DFT results

r²SCAN+rVV10 run on OH-covered bixbyite-type Y2O3(111) with 3.1 nm⁻² bridge-bonded OH, after one-for-one Br-for-OH exchange of 2.1 OH nm⁻², reaction OH(surface) + 1/2 Br2(g) → Br(surface) + 1/2 O2(g) + 1/2 H2(g), cell area 1.94 nm² (remark: not checked against measurements) finished: mean ΔE_rxn from zero up to this coverage = 0.94 eV
rev-vdW-DF2//r²SCAN+rVV10 run on initially bare GaN(10-10), after adsorbing 8.1 F per nm², reaction HF(g) → F(surface) + 1/2 H2(g), 0.99 nm² cell (remark: not checked against measurements; a rebuilt layer, which a real surface needn't reach) finished: mean ΔE_rxn from zero up to this coverage = -0.65 eV
rev-vdW-DF2//r²SCAN+rVV10 run on C54-type TiSi2(001), clean and reconstructed, after F adsorption at 23.0 nm⁻², reaction HF(g) → F(surface) + 1/2 H2(g), cell area 1.57 nm² (remark: not checked against measurements; a rebuilt layer, which a real surface needn't reach; r2SCAN+rVV10's magnetism here may be an artefact) finished: mean ΔE_rxn from zero up to this coverage = -1.33 eV
r²SCAN+rVV10 run on I-exchanged Si(110):H (one H per top Si atom) with 9.6 H per nm² converted to I, reaction H(surface) + HI(g) → I(surface) + H2(g), cell area 1.25 nm² (remark: this method missed its lab check on metals; a rebuilt layer, which a real surface needn't reach) finished: mean ΔE_rxn from zero up to this coverage = -0.51 eV, average reaction energy from 7.2 per nm² to this coverage = -0.09 eV
RPBE//r²SCAN+rVV10 run on O/RuAl(110) with 12.0 O atoms nm⁻² adsorbed on the originally clean surface, reaction H2O(g) → O(surface) + H2(g), cell area 1.00 nm² (remark: r2SCAN+rVV10 missed its lab check; a rebuilt layer, which a real surface needn't reach; r2SCAN+rVV10's magnetism here may be an artefact) finished: mean ΔE_rxn from zero up to this coverage = -0.75 eV
HSE06//r²SCAN+rVV10 run on initially bare tetragonal SrTiO3(001), SrO-ended, after replacing 0.8 O per nm² by S, reaction O(surface) + 1/2 S2(g) → S(surface) + 1/2 O2(g), cell area 1.21 nm² (remark: not checked against measurements) finished: mean ΔE_rxn from zero up to this coverage = 0.20 eV
rev-vdW-DF2//r²SCAN+rVV10 run on cubic-phase TaN (100) surface, bare before adsorption, with 15.6 × 10¹⁴ H atoms/cm² adsorbed, reaction 1/2 H2(g) → H(surface), cell area 0.77 nm² (remark: not checked against measurements; a rebuilt layer, which a real surface needn't reach; r2SCAN+rVV10's magnetism here may be an artefact; the slab may be too thin; the starting surface has a lower form) finished: mean ΔE_rxn from zero up to this coverage = -0.32 eV, average reaction energy from 10.4 per nm² to this coverage = -0.47 eV
RPBE//r²SCAN+rVV10 run on initially clean Rh(100) after adsorption of 7.0 N atoms per nm², reaction 1/2 N2(g) → N(surface), cell area 1.15 nm² (remark: r2SCAN+rVV10 missed its lab check; r2SCAN+rVV10's magnetism here may be an artefact) finished: mean ΔE_rxn from zero up to this coverage = -0.08 eV, average reaction energy from 3.5 per nm² to this coverage = -0.02 eV
r²SCAN+rVV10 run on 4H-SiC(000-1) with a full H monolayer on the surface C atoms, after 6.1 nm⁻² of the H have been replaced by Cl, reaction H(surface) + 1/2 Cl2(g) → Cl(surface) + 1/2 H2(g), cell area 0.98 nm² (remark: this method missed its lab check on metals; on the hexagonally stacked one of this polytype's two terraces) finished: mean ΔE_rxn from zero up to this coverage = -0.02 eV
r²SCAN+rVV10 run on initially clean bixbyite In2O3(111) with 20.3 adsorbed H atoms per nm², reaction 1/2 H2(g) → H(surface), cell area 1.78 nm² (remark: not checked against measurements; a rebuilt layer, which a real surface needn't reach; electrons probably enter the slab's conduction band, so it's sensitive to the cell and method) finished: average reaction energy from 13.5 per nm² to this coverage = 0.16 eV
rev-vdW-DF2//r²SCAN+rVV10 run on initially bare Si0.5Ge0.5(100), with buckled dimers (p(2×2)), after adsorbing 1.6 Cl per nm², reaction 1/2 Cl2(g) → Cl(surface), 1.23 nm² cell (remark: r2SCAN+rVV10 missed its lab check on metals; one random arrangement of the alloy) finished: mean ΔE_rxn from zero up to this coverage = -2.33 eV
rev-vdW-DF2//r²SCAN+rVV10 run on initially bare Ru(10-10), after adsorbing 1.1 N per nm², reaction 1/2 N2(g) → N(surface), 0.92 nm² cell (remark: r2SCAN+rVV10 missed its lab check; r2SCAN+rVV10's magnetism here may be an artefact) finished: mean ΔE_rxn from zero up to this coverage = -0.75 eV
RPBE//r²SCAN+rVV10 run on initially clean Ag(100) after adsorption of 18.1 F atoms per nm², reaction HF(g) → F(surface) + 1/2 H2(g), cell area 1.33 nm² (remark: r2SCAN+rVV10 missed its lab check; a rebuilt layer, which a real surface needn't reach) finished: mean ΔE_rxn from zero up to this coverage = 0.66 eV
HSE06//r²SCAN+rVV10 run on initially bare Ge(100), with buckled dimers (p(2×2)), after adsorbing 9.4 Cl per nm², reaction 1/2 Cl2(g) → Cl(surface), 1.28 nm² cell (remark: r2SCAN+rVV10 missed its lab check on metals; a rebuilt layer, which a real surface needn't reach) finished: mean ΔE_rxn from zero up to this coverage = -1.67 eV, average reaction energy from 7.8 per nm² to this coverage = -1.22 eV
rev-vdW-DF2//r²SCAN+rVV10 run on aminated m-HfO2(001) surface with 3.8 bridging NH2 and 3.8 bridging OH groups per nm², following uptake of 3.8 HF molecules per nm², reaction HF(g) → HF(surface, split or whole), cell area 1.05 nm² (remark: not checked against measurements; a rebuilt layer, which a real surface needn't reach; the starting surface has a lower form) finished: mean ΔE_rxn from zero up to this coverage = -2.12 eV, average reaction energy from 1.9 per nm² to this coverage = -1.97 eV
HSE06//r²SCAN+rVV10 run on diamond(100)-(2×1) surface with H on both atoms of every dimer, one each, following adsorption of 4.0 HF per nm², reaction HF(g) → HF(surface, split or whole), cell area 1.01 nm² (remark: r2SCAN+rVV10 missed its lab check on metals; a rebuilt layer, which a real surface needn't reach) finished: mean ΔE_rxn from zero up to this coverage = 0.09 eV, average reaction energy from 3.0 per nm² to this coverage = -0.34 eV
RPBE//r²SCAN+rVV10 run on I/InP(110) with 5.4 I atoms nm⁻² adsorbed on the originally clean surface, reaction I(g) → I(surface), cell area 1.47 nm² (remark: r2SCAN+rVV10 missed its lab check on metals; a rebuilt layer, which a real surface needn't reach) finished: mean ΔE_rxn from zero up to this coverage = -1.86 eV
HSE06//r²SCAN+rVV10 run on rearranged form of fluorinated wurtzite ZnO(10-10), with F, after adsorbing 3.0 HF per nm², reaction HF(g) → HF(surface, split or whole), 1.34 nm² cell (remark: not checked against measurements; a rebuilt layer, which a real surface needn't reach) finished: mean ΔE_rxn from zero up to this coverage = -0.42 eV, average reaction energy from 1.5 per nm² to this coverage = -0.29 eV
rev-vdW-DF2//r²SCAN+rVV10 run on α-quartz SiO2(0001) with 9.7 F per nm², after adsorption of 2.8 HF per nm², reaction HF(g) → HF(surface, split or whole), cell area 1.44 nm² (remark: not checked against measurements; a rebuilt layer, which a real surface needn't reach) finished: mean ΔE_rxn from zero up to this coverage = -0.50 eV, average reaction energy from 1.4 per nm² to this coverage = -0.55 eV
rev-vdW-DF2//r²SCAN+rVV10 run on HF-dosed hydroxylated m-ZrO2(001), 7.5 bridging OH/nm² before dosing and 5.6 HF/nm² adsorbed, reaction HF(g) → HF(surface, split or whole), cell area 1.07 nm² (remark: not checked against measurements; a lower structure may exist; a rebuilt layer, which a real surface needn't reach) finished: mean ΔE_rxn from zero up to this coverage = -1.34 eV, average reaction energy from 3.7 per nm² to this coverage = -1.39 eV
RPBE//r²SCAN+rVV10 run on (0001) surface of AlN, three quarters of its topmost aluminum atoms capped by NH2 and the remainder by NH3, after exchanging 9.0 NH2 per square nanometer for bromine, reaction NH2(surface) + 1/2 Br2(g) → Br(surface) + 1/2 N2(g) + H2(g), cell area 1.00 nm² (remark: not checked against measurements; a rebuilt layer, which a real surface needn't reach; the polar slab has an unscreened field) finished: mean ΔE_rxn from zero up to this coverage = -0.16 eV
rev-vdW-DF2//r²SCAN+rVV10 run on initially bare Ta(110), after adsorbing 9.8 Cl per nm², reaction Cl(g) → Cl(surface), 0.92 nm² cell (remark: r2SCAN+rVV10 missed its lab check) finished: mean ΔE_rxn from zero up to this coverage = -4.47 eV
rev-vdW-DF2//r²SCAN+rVV10 run on initially bare Au(111), after adsorbing 10.3 F per nm², reaction HF(g) → F(surface) + 1/2 H2(g), 0.87 nm² cell (remark: r2SCAN+rVV10 missed its lab check; a rebuilt layer, which a real surface needn't reach) finished: mean ΔE_rxn from zero up to this coverage = 1.11 eV
rev-vdW-DF2//r²SCAN+rVV10 run on initially bare ZrN(100), after adsorbing 7.2 Cl per nm², reaction Cl(g) → Cl(surface), 0.84 nm² cell (remark: not checked against measurements) finished: mean ΔE_rxn from zero up to this coverage = -4.16 eV
HSE06//r²SCAN+rVV10 run on initially bare Cu2O(111), after adsorbing 7.3 HBr per nm², reaction HBr(g) → HBr(surface, split or whole), 1.24 nm² cell (remark: not checked against measurements; a rebuilt layer, which a real surface needn't reach) finished: mean ΔE_rxn from zero up to this coverage = -1.62 eV, average reaction energy from 4.8 per nm² to this coverage = -1.33 eV
rev-vdW-DF2//r²SCAN+rVV10 run on Cl/GaAs(110) with 3.0 Cl atoms nm⁻² adsorbed on the originally clean surface, reaction Cl(g) → Cl(surface), cell area 1.35 nm² (remark: r2SCAN+rVV10 missed its lab check on metals; a rebuilt layer, which a real surface needn't reach) finished: mean ΔE_rxn from zero up to this coverage = -3.27 eV
rev-vdW-DF2//r²SCAN+rVV10 run on initially clean monoclinic WO3(001) with 0.9 O per nm² each replaced by 2 Br, reaction O(surface) + Br2(g) → 2 Br(surface) + 1/2 O2(g), cell area 1.08 nm² (remark: not checked against measurements) finished: mean ΔE_rxn from zero up to this coverage = 1.15 eV
RPBE//r²SCAN+rVV10 run on 3.1 HF nm⁻² adsorbed on fluorinated anatase TiO2(001) bearing 4.7 terminal F nm⁻², reaction HF(g) → HF(surface, split or whole), cell area 1.28 nm² (remark: not checked against measurements; a rebuilt layer, which a real surface needn't reach) finished: mean ΔE_rxn from zero up to this coverage = -0.59 eV, average reaction energy from 1.6 per nm² to this coverage = -0.56 eV
r²SCAN+rVV10 run on 8.2 S atoms nm⁻² on initially bare CoSi2(111) ending in a Si-Co-Si trilayer, reaction H2S(g) → S(surface) + H2(g), cell area 1.10 nm² (remark: not checked against measurements; a rebuilt layer, which a real surface needn't reach) finished: mean ΔE_rxn from zero up to this coverage = -1.31 eV
RPBE//r²SCAN+rVV10 run on H/NbN(100) with 1.3 H atoms nm⁻² adsorbed on the originally clean surface, reaction H(g) → H(surface), cell area 0.78 nm² (remark: not checked against measurements) finished: mean ΔE_rxn from zero up to this coverage = -2.15 eV
rev-vdW-DF2//r²SCAN+rVV10 run on Cl/In0.5Ga0.5As(110) with 4.1 Cl atoms nm⁻² adsorbed on the originally clean surface, reaction HCl(g) → Cl(surface) + 1/2 H2(g), cell area 1.46 nm² (remark: r2SCAN+rVV10 missed its lab check on metals; a rebuilt layer, which a real surface needn't reach; the alloy is an ordered stand-in) finished: mean ΔE_rxn from zero up to this coverage = -0.87 eV
HSE06//r²SCAN+rVV10 run on hexagonal La2O3(0001) with 11.6 HBr nm⁻² adsorbed on the initially clean surface, reaction HBr(g) → HBr(surface, split or whole), cell area 1.20 nm² (remark: not checked against measurements; a rebuilt layer, which a real surface needn't reach) finished: mean ΔE_rxn from zero up to this coverage = -2.00 eV, average reaction energy from 7.5 per nm² to this coverage = -1.82 eV